Crystal & Symmetry & Case & Theory & Remark & Result \\
\hline
YAgSe$_{2}$ & #156 & lattice fixed to that of YAgS$_{2}$ & HSE06+BSE & - & real part of the complex refractive index at 589 nm with excitonic effects 3.226 \\
gamma-InSe & R3m & -3% biaxial strain in the (0001) plane & HSE06+D3(BJ) & - & volume per atom 27.0 Å3/atom \\
MoVS$_{2}$Se$_{2}$ & #156 & - & PBEsol+SOC & - & net magnetization 0.13 μB per atom \\
AlZr3 & Pmm2 & on the lattice of MgZr3 & r2SCAN+SOC & - & DOS within ~0.2 eV of E$_{F}$ 0.987 states/eV per atom; average electron speed at the Fermi level 2.441 10⁵ m/s \\
ZnSnBi2 & I-42d & -0.75% uniaxial strain along [001] & PET-OMat-S (machine-learned potential) & - & energy relative to the unstrained structure 0.175 meV per atom; axial stress under uniaxial loading (tensile positive) -0.189 GPa \\
HgSnAsSb & I212121 & - & TM & doubtful: it includes the strain energy of another functional's geometry & E$_{form}$ 0.09 eV per atom \\
CsYMgSe$_{3}$ & #63 & - & vdW-DF3-opt2 & - & E$_{form}$ -1.63 eV per atom \\
trigonal BaSi2 & P-3m1 & +0.75% biaxial strain in the (0001) plane & DFT (r2SCAN) & - & lattice strain perpendicular to the (0001) planes -0.492 % \\
Zr6N2O & P-31m & - & BLYP & - & calculated energy band gap 0.00 eV \\
CaAg$_{4}$P$_{2}$ & #65 & pressurized to 10 GPa & DFT (r2SCAN) & - & DOS within ~0.2 eV of E$_{F}$ 0.224 states/eV per atom \\
Ru$_{5}$Cu$_{3}$ & #38 & - & DFT (r2SCAN) & - & volume per atom 12.9 Å3/atom \\
orthorhombic nickel monogermanide & #62 & ε_[010] = +1.5%, uniaxial & DFT (LDA) & - & calculated energy band gap 0.00 eV \\
ZrNi$_{6}$Al & #123 & (110) in-plane biaxial strain of +3% & DFT (r2SCAN) & - & calculated energy band gap 0.00 eV \\
V2S3 & R-3c & at 4 GPa & DFT (r2SCAN) & without LO-TO splitting & maximum zone-center phonon frequency (no LO-TO splitting) 450 1/cm \\
CsAlF4 & P4/mmm & - & PET-MAD-S 1.6 (machine-learned potential) & - & E$_{form}$ -3.66 eV per atom \\
Ti2CuB2 & P4/mbm & - & DFT (r2SCAN) & - & E$_{form}$ -0.63 eV per atom \\
WNbFe & #74 & - & AM05 & - & DOS within ~0.2 eV of E$_{F}$ 1.151 states/eV per atom; spin polarisation in the vicinity of the Fermi level -14.21 %; largest on-site spin moment 1.176 μB \\
Ti$_{2}$CuSn & #123 & - & DFT-PBEsol & - & E$_{form}$ -0.29 eV per atom \\
stannite Cu2CdSiTe4 & I-42m & - & hybrid DFT (HSE06) & without LO-TO splitting & maximum zone-center phonon frequency (no LO-TO splitting) 367 1/cm \\
KIrTe$_{2}$ & #164 & - & DFT-PBEsol & - & volume per atom 27.6 Å3/atom \\
BaMgAsH & P3m1 & - & DFT-PBEsol & - & lowest optical-branch frequency at the BZ center (negative for an imaginary mode) 96.03 1/cm; direction-averaged optical dielectric constant 8.713; orientationally averaged refractive index in the long-wavelength limit 2.952 \\
Mg$_{2}$HgZnTe$_{4}$ & #25 & (100) in-plane biaxial strain of +1.6% & r2SCAN+D3(BJ) & - & calculated energy band gap 1.28 eV \\
Al$_{3}$P$_{2}$As & #31 & - & DFT-PBEsol & - & bulk modulus B$_{0}$ 82 GPa \\
SrSnSSe & #25 & - & hybrid DFT (HSE06) & - & calculated energy band gap 0.54 eV \\